| formula | space group | case | functional | remark | result |
|---|---|---|---|---|---|
| IrAl$_3$ | P6$_3$/mmc | (0001)-oriented surface, 11.6 Å thick | DFT-HSE06 | - | work function 3.6 eV |
| LiScPdSn | F-43m | (110) surface, 6.8 Å film | DFT-r2SCAN | - | work function 2.9 eV |
| Sr$_2$RuCoO$_6$ | C2/m | neutral $\mathrm{V_{Ru}}$ defect, 40-atom host supercell, chemical potentials taken from the elemental phases | r²SCAN+rVV10 | doubtful: it includes the strain energy of another functional's geometry | defect formation enthalpy ΔH$_f$ 5.0 eV |
| ordered Hf$_{0.5}$Zr$_{0.5}$C | P-3m1 | neutral $\mathrm{Zr_{i}}$ defect, 36 atoms/cell | HISS | - | electronic density of states near the Fermi level (within about 0.4 eV) 0.153 states/eV per atom |